- Ba2Ir3O8 in C2/m, #12: r2SCAN meta-GGA volume 15 Å³/atom
- InGa7Sb8 in F-43m: r2SCAN+rVV10 volume 29 Å³/atom
- Sr5Ta4O15 in P-3m1, #164: HSE06 hybrid DFT volume 13 Å³/atom
- BaPd2S3 in P2_1/m, #11: r2SCAN+rVV10 volume 23 Å³/atom
- Ho4PdZn3 in P4/mmm, #123: r2SCAN meta-GGA volume 22 Å³/atom
- Sm2Co3Ga9 in Cmcm: r2SCAN meta-GGA volume 16 Å³/atom
- Li3Mg2Sn3 in C2/m, #12: r2SCAN+rVV10 volume 22 Å³/atom
- YScO3 in Ibca, #73: r2SCAN meta-GGA volume 13 Å³/atom